A Mo interstitial (Moᵢ) in α-Al₂O₃ [R3̄c] (charge +1, spin 1/2, about Ci symmetry, nucleus: Al with 6 O at 1.83 to 2.00 Å, 2.85 Å from the atom with the most spin, mean of 2 alike) was studied in r2SCAN on HSE06 geometries (remark: the sign means little, as η is near 1), where its ²⁷Al nuclear quadrupole coupling constant (NQCC) equals -2.25 MHz. Within RPBE on r2SCAN+rVV10 geometries, the Pt(111)/wz-AlN(0001)/Pt(111) heterostructure under short-circuit conditions (8 cation planes thick, fcc Pt strained to fit the film, abrupt single-domain model, with 1 N added for each outermost cation at its top interface, polarized away from the top interface) (remark: not checked against measurements; an electrode reconstructed; an electrode reconstructed in the reference capacitor) is found to have a change in electron barrier height at the top interface relative to the stoichiometric interface of 0.56 eV. A missing P atom (VP) in cubic GaP (net magnetization 0 μB (q = +3), 1 μB (q = +2)) was studied in HISS (remark: one charge is never the lowest (negative U); other motions may carry the capture; such barriers missed their lab check, and real ones can be far lower), where its Marcus barrier for electron capture in charge state +3 equals 1.71 eV. the splitting of Ge(OH)₃-OSiH₃ (model cluster for the oxide of SiGe) at its Ge–O bond with HF₂⁻ as the etchant in aqueous medium (A-type (associative) path, +1 explicit H2O, 1 M etchant) was studied in ωB97M-V/SMD//B3LYP-D4 (remark: this method missed its lab check; with so few waters the separated reactants lie too high, so the etchant seems too reactive), where its ΔG(separated reactants → reactant complex) at 25 °C equals 10.1 kJ/mol, its Gibbs free energy of the first transition state (Ge-F bond formation) relative to the separated reactants at 25 °C equals 15.7 kJ/mol, its Gibbs energy of the addition intermediate at 25 °C measured from the isolated reactants equals 3.5 kJ/mol, its Gibbs free energy ΔG at 25 °C of the second transition state, in which the Ge–O bond breaks and H is transferred, referenced to infinitely separated reactants equals 21.2 kJ/mol and its relative free energy of the product complex (PC) at 25 °C, with the sum of the isolated reactants set to zero equals -10.9 kJ/mol. Within r2SCAN on HSE06 geometries, Ge on Zr's site next to Hf on Zr's site in monoclinic ZrO2 [P21/c] (charge +1, spin 1/2, about C1 symmetry, nucleus: Ge with 6 O at 1.85 to 2.15 Å, part of the defect, 2.88 Å from the atom with the most spin) is found to have a ⁷³Ge quadrupolar coupling constant of -20.7 MHz and a spin density integrated over the atom's Voronoi cell of -0.003 electrons. Within DFT-HSE06, Ru on Si's site in 4H-SiC [P63mc] (4H polytype, charge +1, spin 1/2, on the hexagonal site of Si, about C1 symmetry, nucleus: Ru with 4 C at 1.95 to 1.97 Å, part of the defect and with the most spin) (remark: transition-metal guests' couplings missed their lab check; sensitive to the k-mesh; rough, as it's sensitive to the k-mesh; the orbital term is left out, and may be large) is found to have an A_iso(¹⁰¹Ru) of 47.6 MHz and a ¹⁰¹Ru uniaxial hyperfine parameter (A∥ − A_iso)/2 of 26.1 MHz. Within r2SCAN with half a core hole, an O atom (neighbours Zn at 1.94 Å (which has 4 O), Zn at 1.97 Å (4 O), Zn at 2.00 Å (4 O), In at 2.19 Å (4 O); 3.15 Å from the defect) at an O vacancy (charge 0; the missing O was bonded to 1 In and 3 Zn; nearest metals Zn at 1.6 Å, In at 1.6 Å, Zn at 2.2 Å, Zn at 2.8 Å and In at 3.3 Å) in amorphous In-Zn oxide (In:Zn = 1:2) (1 eV broadening, energy scale calibrated to ZnO's measured peak) (remark: not checked against measurements; a learned potential made the glass; it may ionize in a larger cell) is found to have a cross section at the 1st of 3 maxima in the O K-edge NEXAFS spectrum of 1.01 Mb, a σ_abs at O K-edge peak 2 of 3 of 0.89 Mb and an oxygen K-edge X-ray absorption cross section at peak 3 of 3 of 1.05 Mb. H₃O⁺-mediated hydrolytic cleavage of the Si–Si bond in the silicon model cluster SiH₂F-SiH₃ in aqueous acid (3 additional explicit H₂O, etchant at 1 mol L⁻¹, associative reaction path) was studied in ωB97M-V/SMD//B3LYP-D4 (remark: this method missed its lab check; probably too high, as the hydronium must stay beside the bond), where its ΔG(separated reactants → reactant complex) at 25 °C equals 34.4 kJ/mol, its Gibbs energy of the addition intermediate at 25 °C measured from the isolated reactants equals 48.4 kJ/mol, its free energy of the second transition state (Si–Si bond breaking, 2 hydrogen transfers) with respect to the isolated reactants at 25 °C equals 154.5 kJ/mol and its relative free energy of the product complex (PC) at 25 °C, with the sum of the isolated reactants set to zero equals -63.6 kJ/mol.